crystal  symmetry  system  method  remark  ΔE_sub [eV]
Ta₂Nb₂MoSe₁₀  Cm  Bi_Se defect (site 8 of 10), 1 in 30  HSE06+D3(BJ)  doubtful: the cells may differ in a second way, such as a distortion that only some of them made, so their differences needn't come from the stated change  1.54
manganese(II) nitride  I4/mmm  Be_Mn defect (5-fold site), 1 in 24  BEEF-vdW  doubtful: it includes the strain energy of another functional's geometry  0.03
ZrTi₄N₂  R3̄m  W_Ti defect (site 2 of 2), 1 in 16  MACE-MPA-0 (machine-learned potential)  -  1.66
YB6  Pm-3m  W substituting for Y, 1 in 4  WC  doubtful: it includes the strain energy of another functional's geometry  5.70